Within PBEsol on HSE06 geometries, Al on Si's site next to interstitial C in diamond cubic Si [Fd-3m] (charge 0, spin 1/2, about C2v symmetry, nucleus: Si with 4 Si at 2.35 to 2.36 Å, 8.95 Å from the atom with the most spin, mean of 4 alike) is found to have a Voronoi spin population of the atom of 0.004 electrons.